{"compound": "AlH3 adsorbed on the (10-11) facet of Ni2Al3 with Al as the terminating layer", "method": "detailed balance with unit sticking on optB88-vdW//rev-vdW-DF2", "remark": "the same calculation in rev-vdW-DF2 missed its lab check on binding energies", "log10 of the desorption rate constant in s⁻¹ at 200 °C": -6.9, "log10 of the desorption rate constant in s⁻¹ at 300 °C": -2.8, "log10 of the desorption rate constant in s⁻¹ at 400 °C": 0.1}
{"compound": "CH3Br adsorbed on Si-terminated HfSi(210) (axes b < c < a)", "method": "detailed balance with unit sticking on rev-vdW-DF2", "remark": "this method missed its lab check on binding energies", "log10 of the desorption rate constant in s⁻¹ at 200 °C": 6.6, "log10 of the desorption rate constant in s⁻¹ at 300 °C": 8.0, "log10 of the desorption rate constant in s⁻¹ at 400 °C": 9.0}